Computed values

[ωB97M-V//ωB97X-D3(BJ)] gas-phase dissociative electron attachment e⁻ + ScCp2(SH) → ScCp2⁻ + SH (remark: not checked against measurements; a ground state's spin is unsure): thermodynamic threshold (T = 0 K) = 3.94 eV
[B2GP-PLYP-D3(BJ)//ωB97X-D3(BJ)] gas-phase dissociative ionization e⁻ + ScCp2Br → ScCpBr + Cp⁺ + 2 e⁻ (remark: not checked against measurements): thermodynamic threshold (T = 0 K) = 12.62 eV
[B2GP-PLYP-D3(BJ)//ωB97X-D3(BJ)] gas-phase dissociative electron attachment e⁻ + AlMe2(iPr-amd) → AlMe2 + iPr-amd⁻, iPr-amd: N,N'-diisopropylacetamidinato (remark: not checked against measurements): thermodynamic threshold (T = 0 K) = 3.37 eV
[B2GP-PLYP-D3(BJ)//ωB97X-D3(BJ)] gas-phase dissociative ionization e⁻ + Se(OiPr)2 → Se(OiPr) + OiPr⁺ (rearranged) + 2 e⁻ (remark: not checked against measurements): thermodynamic threshold (T = 0 K) = 8.08 eV
[r²SCAN-D4//ωB97X-D3(BJ)] gas-phase ion-pair formation e⁻ + Ti(NHMe)(NMe2)3 → Ti(NHMe)(NMe2)2⁺ + NMe2⁻ + e⁻ (remark: not checked against measurements): thermodynamic threshold (T = 0 K) = 8.39 eV
[r²SCAN-D4//ωB97X-D3(BJ)] gas-phase dissociative ionization e⁻ + ScEt2(NH2) → ScEt2⁺ (rearranged) + NH2 + 2 e⁻ (remark: not checked against measurements): thermodynamic threshold (T = 0 K) = 9.49 eV
[ωB97M-V//ωB97X-D3(BJ)] gas-phase electron-attachment dissociation of AlCl2[N(SiMe3)2] into AlCl2⁻ + •N(SiMe3)2, hmds: bis(trimethylsilyl)amido (remark: not checked against measurements): thermodynamic threshold (T = 0 K) = 2.52 eV
[r²SCAN-D4//ωB97X-D3(BJ)] gas-phase dissociative ionization e⁻ + Ir(iPr-amd)(C2H4) → Ir(iPr-amd) + C2H4⁺ + 2 e⁻, iPr-amd: N,N'-diisopropylacetamidinato (remark: not checked against measurements): thermodynamic threshold (T = 0 K) = 12.88 eV
[ωB97M-V//ωB97X-D3(BJ)] gas-phase dissociative electron attachment e⁻ + YH(tBu)2 → Y(tBu)2 + H⁻ (remark: not checked against measurements): thermodynamic threshold (T = 0 K) = 2.42 eV
[B2GP-PLYP-D3(BJ)//ωB97X-D3(BJ)] the gas-phase dissociative electron attachment e⁻ + NbCl5(C2H4) → NbCl5⁻ + C2H4 (remark: not checked against measurements): thermodynamic threshold (T = 0 K) = -2.77 eV
[r²SCAN-D4//ωB97X-D3(BJ)] gas-phase dissociative electron attachment e⁻ + Sc(iPr)Cl2 → Sc(iPr)Cl + Cl⁻ (remark: not checked against measurements): thermodynamic threshold (T = 0 K) = 1.83 eV
[CCSD(T)//ωB97X-D3(BJ)] gas-phase dissociative ionization e⁻ + Zr(NH2)3(NMe2) → Zr(NH2)3⁺ + NMe2 + 2 e⁻ (remark: not checked against measurements): thermodynamic threshold (T = 0 K) = 9.64 eV
[B2GP-PLYP-D3(BJ)//ωB97X-D3(BJ)] gas-phase dissociative ionization e⁻ + Si(NMe2)2(OMe) → Si(NMe2)(OMe) + NMe2⁺ (rearranged) + 2 e⁻ (remark: not checked against measurements): thermodynamic threshold (T = 0 K) = 7.63 eV
[ωB97M-V//ωB97X-D3(BJ)] gas-phase ion-pair formation e⁻ + MgCp(SiH3) → MgCp⁺ + SiH3⁻ + e⁻ (remark: not checked against measurements): thermodynamic threshold (T = 0 K) = 7.73 eV
[CCSD(T)//ωB97X-D3(BJ)] the gas-phase ion-pair formation e⁻ + MoOCl(NEtMe) → MoCl(NEtMe)⁺ (rearranged) + O⁻ + e⁻ (remark: not checked against measurements; some of this molecule's thresholds have a large triples correction; a ground state's spin is unsure): thermodynamic threshold (T = 0 K) = 11.93 eV
[B2GP-PLYP-D3(BJ)//ωB97X-D3(BJ)] the gas-phase dissociative ionization e⁻ + Nb(iPr)F4 → Nb(iPr)F3 + F⁺ + 2 e⁻ (remark: not checked against measurements): thermodynamic threshold (T = 0 K) = 22.77 eV